{"compound": "orthorhombic Al-Rh-Ni-Zn compound AlRhNiZn", "space_group": "Imm2", "method": "PBEsol+DMFT", "largest lasting magnetic moment of any d shell in the paramagnetic regime [μB]": 0.075, "max. instantaneous d moment [μB]": 1.067, "quasiparticle mass renormalization": 1.190}
{"compound": "hexagonal niobium zinc carbide (Nb₂ZnC)", "space_group": "P6₃/mmc", "method": "PBEsol+DMFT", "largest lasting magnetic moment of any d shell in the paramagnetic regime [μB]": 0.000, "max. instantaneous d moment [μB]": 1.707, "quasiparticle mass renormalization": 1.090}
{"compound": "tetragonal Mn-Pd compound MnPd₈", "space_group": "I4/mmm", "method": "PBEsol+DMFT", "largest lasting magnetic moment of any d shell in the paramagnetic regime [μB]": 4.179, "max. instantaneous d moment [μB]": 4.249}
{"compound": "3R-niobium disulfide", "method": "PBEsol+DMFT", "largest lasting magnetic moment of any d shell in the paramagnetic regime [μB]": 0.266, "max. instantaneous d moment [μB]": 1.690, "quasiparticle mass renormalization": 1.184}
{"compound": "cubic Nb-Pt-Ag compound Nb₆PtAg", "space_group": "Pm3̄", "method": "PBEsol+DMFT", "largest lasting magnetic moment of any d shell in the paramagnetic regime [μB]": 0.163, "max. instantaneous d moment [μB]": 1.750, "quasiparticle mass renormalization": 1.131}
{"compound": "cubic Ru-Ir compound RuIr₃", "space_group": "Pm3̄m", "method": "PBEsol+DMFT", "largest lasting magnetic moment of any d shell in the paramagnetic regime [μB]": 0.124, "max. instantaneous d moment [μB]": 1.564, "quasiparticle mass renormalization": 1.062}
{"compound": "orthorhombic chromium iridium selenide (CrIrSe)", "space_group": "Cmcm", "method": "PBEsol+DMFT", "largest lasting magnetic moment of any d shell in the paramagnetic regime [μB]": 0.229, "max. instantaneous d moment [μB]": 1.998, "quasiparticle mass renormalization": 1.231}
{"compound": "Cu3Au-type Pt₃Ni", "method": "PBEsol+DMFT", "largest lasting magnetic moment of any d shell in the paramagnetic regime [μB]": 0.501, "max. instantaneous d moment [μB]": 1.075, "quasiparticle mass renormalization": 1.773}